Simulation summary

Q: What does rev-vdW-DF2 give for the band of the symmetric Si-H stretch of SiH3 bonded to Si (one mode per cell) at the reacting site after the step Si2H6(g) → Si2H5* + H* (at the two atoms of one dimer (bare Si and bare Ge)) on Si(001)-(2×1) surface terminated with hydrogen except at the reaction site (2.4 nm² surface cell) (remark: the product may have lower forms)?
A: The average length of the bonds undergoing the stretching vibration is 1.497 angstrom.

Task: estimate the DFT-PBEsol result for the band of the Mo-F stretch of F bonded to Mo and Ru (mixed with the skeletal bend at Ru bonded to F, Mo and 9 Ru; one mode per cell) at the reacting site after the step MoF6 → MoF5* + F* on bare Ru(0001) (1.0 nm² cell) (remark: the product may have lower forms).
Answer: average length of the bonds undergoing the stretching vibration 1.974 angstrom

Q: What does DFT-PBEsol give for the band of the symmetric Si-Cl stretch of Cl bonded to Si (mixed with the skeletal bend at Si bonded to C, two Cl and O; one mode per cell) at the reacting site after the step O-H* + Si(nPr)Cl3 → O-Si(nPr)Cl2* + HCl on hydroxylated α-cristobalite SiO2(101) (single silanols, 4.9 OH/nm²) (1.6 nm² surface cell) (remark: the product may have lower forms)?
A: The average length of the bonds undergoing the stretching vibration is 2.059 angstrom.

Task: estimate the DFT-PBEsol result for the band of the symmetric C-H stretch of CH3 bonded to Si (the lower in wavenumber of 2 such; one mode per cell) at the reacting site after the step O-H* + SiMe2(NMe2)2 → O-SiMe2(NMe2)* + HNMe2 on hydroxylated monoclinic HfO2(-111), with 2.3 terminal OH and 2.3 bridging OH per nm² (1.3 nm² cell) (remark: the product may have lower forms).
Answer: average length of the bonds undergoing the stretching vibration 1.110 angstrom